Simulation summary

When TlZnInCl6 in P312 is calculated with r2SCAN+rVV10, the mean Bader charge (Tl) is 0.80 e, the mean Bader charge (Zn) is 1.24 e, the mean Bader charge (In) is 1.75 e and the mean Bader charge (Cl) is -0.63 e.